{"compound": "amorphous HfOF2", "system": "ligand transfer F* + Sn(acac)2 → acac* + SnF(acac), which hands acac to a top Hf atom (originally bonded to 6 F), simulation cell with a 1.39 nm² cross-section parallel to the surface", "method": "r2SCAN+rVV10", "remark": "one site of one small amorphous model", "r(O-Hf) at the TS, bond formed [Å]": 2.17, "r(Sn-F) at the TS, bond formed [Å]": 3.13, "Sn-O distance at the transition state, a bond that the reaction breaks, shorter of two [Å]": 2.31, "Sn-O distance at the transition state, a bond that the reaction breaks, longer of two [Å]": 2.37, "interatomic F-Hf distance in the activated complex (bond cleaved by the reaction) [Å]": 1.91, "minimum possible magnitude of the TS imaginary frequency [1/cm]": 53}
{"compound": "wurtzite AlN", "system": "complex of a S-on-N substitution and a Ga-on-Al substitution, charge 0, spin 1/2, about Cs symmetry, nucleus: Al with 4 N at 1.87 to 1.90 Å, 4.93 Å from the atom with the most spin, mean of 2 alike", "method": "PBEsol on HSE06 geometries", "²⁷Al nuclear quadrupole coupling constant (NQCC) [MHz]": 2.05, "Voronoi atomic spin population ρ [electrons]": 0.010}
{"compound": "wurtzite GaN co-doped with Zn (25% of cation sites) and Sn (25% of cation sites)", "system": "σ = 0, Ga24Zn12Sn12N48 SQS (one configuration), homogeneous P reversal, wurtzite → h-BN-like → inverted wurtzite", "method": "HSE06 on r2SCAN+rVV10 geometries", "calculated electronic band gap (at the transition state) [eV]": 1.07}
{"compound": "θ-Al2O3", "space_group": "C2/m", "system": "complex of a Hf-on-Al substitution and a Hf-on-Al substitution, charge +1, spin 1/2, on the Al site with 6 O at a mean 1.93 Å and the Al site with 6 O at a mean 1.93 Å, about Cs symmetry, nucleus: Al with 6 O at 1.84 to 2.01 Å, 3.01 Å from the atom with the most spin, mean of 2 alike", "method": "HSE06 hybrid DFT", "remark": "the isotropic part lacks core polarization", "isotropic component of the aluminum-27 hyperfine interaction [MHz]": 12.7, "axial part b of the aluminum-27 hyperfine interaction (A∥ = A_iso + 2b) [MHz]": 0.53}
{"compound": "W–N bond cleavage in WO2(OH)-NHWO2OH (a cluster model of an oxidized tungsten nitride surface) by OH⁻ in aqueous solution", "system": "hydrolysis reaction, 3 additional explicit waters, etchant concentration 1 mol/L", "method": "PBE0-D3(BJ)/SMD//B3LYP-D4", "remark": "this method missed its lab check; the metal has fewer neighbors than in many solids, so may react far more easily than its film; the metal may hold too few waters; ωB97M-V's barriers on metals are below measured ones; forms with a further bridge, which can be much lower, were left out", "activation free energy at 25 °C (largest rise from the reactants or any earlier minimum) [kJ mol⁻¹]": 8.3, "log10 of the Eyring rate constant per bond (s⁻¹) at 25 °C and 1 M etchant": 11.3}
{"compound": "monoclinic ZrO2", "system": "native O interstitial, total magnetic moment 1 μB for q = +1 and 0 μB for q = 0", "method": "r2SCAN meta-GGA", "remark": "one charge is never the lowest (negative U); one vibration describes it poorly; from an extrapolated curve; such values missed their lab check", "Huang–Rhys factor in charge state +1, starting from the geometry of charge state 0": 33}
{"compound": "bilayer of GaSe-type GaInS2 (S-In-Ga-S from the bottom) on SnSe2 midway between AbC AccA and AbC BaaB stacking", "system": "stacking written from the bottom layer up, anion sites capitalized, lattice mismatch fully accommodated by strain", "method": "HSE06-D3(BJ) on r2SCAN+rVV10 geometries", "remark": "not checked against measurements; sensitive to the layer spacing, which this method didn't relax", "energy relative to AbC AccA stacking [meV per unit cell]": 23.90}
{"compound": "short-circuited TiN(111)/ZrO2(001)/TiN(111) capacitor with a polar Pca2_1 film and Ti-terminated electrodes", "system": "8 cation planes thick, rock-salt TiN strained to fit the film, abrupt single-domain model, polarization counted from cubic fluorite, with 1 O added for each outermost cation at its top interface, at the top electrode", "method": "PBEsol on r2SCAN+rVV10 geometries", "remark": "the same calculation in r2SCAN+rVV10 missed its lab check; includes any change in the interface's bonding", "ΔφBn on switching P from pointing toward the electrode to pointing away from it [eV]": 0.11}